compound	case	method	result
aqueous Zn(OH)(H2O)2-OGa(OH)2(H2O)	before any attack on the bond shown by the dash	ωB97M-V/SMD//B3LYP-D4	bond order (Wiberg) of the Zn–O linkage to the departing fragment 0.14; partial charge on the central Zn from IAO population analysis 1.56 e; leaving O atom charge (IAO) -0.97 e; E(HOMO) -10.347 eV; E$_{LUMO}$ (possibly a diffuse state) 0.293 eV
intermediate in the aqueous cleavage of the Zn-O bond of Zn(OH)(H2O)2-OGa(OH)2(H2O) (a cluster model of an oxide of In, Ga, Zn or Sn, such as IGZO or ITO) by HF with H3O⁺	3 further explicit waters, etchant at 1 mol/L, its parts already together, a path on which the metal first binds the new group; at this point: with the bond whole and a new group other than water on the metal	ωB97M-V/SMD//B3LYP-D4	bond order (Wiberg) of the Zn–O linkage to the departing fragment 0.12